{"compound": "Ti9ZnGa2", "space_group": "P4/mmm", "method": "DFT-r2SCAN", "compression modulus [GPa]": 112}
{"compound": "CsPO3", "space_group": "Pnma", "method": "DFT-r2SCAN", "n(Cs 5p) per atom summed over filled states": 6.0, "mean energy of the filled cesium 5p states measured from the valence band edge [eV]": -5.79, "n(P 3p) per atom summed over filled states": 1.2, "mean energy of the filled phosphorus 3p states measured from the valence band edge [eV]": -5.33, "n(O 2p) per atom summed over filled states": 5.1, "mean energy of the filled oxygen 2p states measured from the valence band edge [eV]": -2.58}
{"compound": "Y3Rh2PdSn3", "space_group": "P-62m", "method": "DFT-r2SCAN", "C_abs/V of a small sphere in water (400–700 nm) [μm²/μm³]": 14, "C_abs/V of a small sphere in water (700–1350 nm) [μm²/μm³]": 4.1}
{"compound": "BaCu2S2", "space_group": "I4_1/amd", "method": "DFT-r2SCAN", "elastic shear modulus [GPa]": 12.5, "elastic modulus [GPa]": 34.1, "transverse contraction ratio": 0.36, "theoretical density [g/cm3]": 4.36, "incompressibility K [GPa]": 40.6, "universal anisotropy": 2.9}
{"compound": "RbZnNiCl6", "space_group": "C2", "method": "r²SCAN+U+rVV10", "cell volume per atom [Å³ per atom]": 27}
{"compound": "hafnium", "space_group": "R-3m", "method": "DFT-r2SCAN", "mean Bader atomic volume of hafnium [Å3]": 22.4}
{"compound": "RbSrBr3", "space_group": "R-3", "method": "r²SCAN+rVV10", "distance between the nearest strontium and bromine atoms [Å]": 3.03, "distance between the nearest rubidium and bromine atoms [Å]": 3.35}
{"compound": "Mg3IO6", "space_group": "R-3", "method": "r²SCAN+SOC", "valence-band spin splitting [meV]": 0.00, "VB spin-splitting coefficient α [eV Å]": 0.00, "CB spin splitting [meV]": 0.00, "spin-splitting coefficient α_CB [eV Å]": 0.00}
{"compound": "YMg3", "space_group": "Pm-3m", "method": "DFT-r2SCAN", "enthalpy of formation [eV/atom]": -0.1}
{"compound": "LiMn2SbO6", "space_group": "R3", "method": "r²SCAN+U", "absolute value of the nuclear quadrupole coupling constant of antimony [MHz]": 42.9, "highest Sb NQR frequency [MHz]": 12.9}
{"compound": "FrYS2", "space_group": "P63/mmc", "method": "r²SCAN+rVV10", "m* of holes parallel to the (001) plane [m₀]": 2.0, "hole effective mass along the c axis [m₀]": 0.56}
{"compound": "NiRhZn3", "space_group": "Cmcm", "method": "DFT-r2SCAN", "C_abs/V of a small sphere in water (400–700 nm) [μm²/μm³]": 20, "C_abs/V of a small sphere in water (700–1350 nm) [μm²/μm³]": 5.4}
{"compound": "Ni3Rh4Ir2", "space_group": "C2/m", "method": "DFT-r2SCAN", "modulus of the Ir atomic spin moment with SO coupling [μB]": 0.16, "net spin moment with SOC [μB per formula unit]": 3.90}
{"compound": "lithium tantalate", "space_group": "R3m", "method": "DFT-r2SCAN", "enthalpy of formation [eV/atom]": -2.8, "measured": "LiTaO3 (hexagonal, R3c): formation enthalpy -1419.2 kJ/mol (298 K)"}
{"compound": "HfZr3Sb4", "space_group": "R3", "method": "DFT-r2SCAN", "real part of the dielectric function at 633 nm": 7.3, "optical dielectric constant (imaginary part, 633 nm)": 18}
{"compound": "Zr2CrZn", "space_group": "P4/mmm", "method": "r²SCAN+SOC", "magnetic anisotropy energy density [MJ/m³]": 0.69, "anisotropy energy E_ani [meV per magnetic atom]": 0.32, "magnetocrystalline anisotropy field μ₀H_A [T]": 6.3, "hardness parameter κ": 3.35, "theoretical maximum energy product [kJ/m³]": 15, "magnetic polarization J (spin only) [T]": 0.28}
{"compound": "Y7SbS5", "space_group": "Cmcm", "method": "DFT-r2SCAN", "enthalpy of formation [eV/atom]": -2.0}
{"compound": "CsAg2MoBr8", "space_group": "P-1", "method": "r²SCAN+U+rVV10", "molybdenum site moment [μB]": 2.28}
{"compound": "Ba3AgAl", "space_group": "P2_1/m", "method": "DFT-r2SCAN", "d_NN(Al–Al) [Å]": 2.65, "distance between the nearest barium and silver atoms [Å]": 3.48, "distance between the nearest barium and aluminum atoms [Å]": 3.56}
{"compound": "Na5H7S4O18", "space_group": "P-1", "method": "DFT-HSE06", "computed direct band gap [eV]": 7.39, "bandgap calculated with spin–orbit coupling (SOC) [eV]": 7.39}
{"compound": "La2Ag5Zn12", "space_group": "R-3m", "method": "DFT-r2SCAN", "imaginary part of the interband dielectric function at 3 eV": 7.6, "imaginary part of the interband dielectric function at 5 eV": 5.2}
{"compound": "LiFeF6", "space_group": "P4_2nm", "method": "r²SCAN+U", "E above hull [meV atom⁻¹]": 9, "theoretical density [g/cm3]": 3.20}
{"compound": "CaAu2Al", "space_group": "R-3m", "method": "DFT-r2SCAN", "width of the hyperbolic frequency range [eV]": 0.00, "mean imaginary part of the interband dielectric function from 800 to 2500 nm": 15}
{"compound": "Ta4MoMn", "space_group": "P4/mmm", "method": "DFT-r2SCAN", "spectral reflectance R(λ) at 450 nm [%]": 58, "spectral reflectance R(λ) at 550 nm [%]": 59, "spectral reflectance R(λ) at 633 nm [%]": 58, "spectral reflectance R(λ) at 650 nm [%]": 58}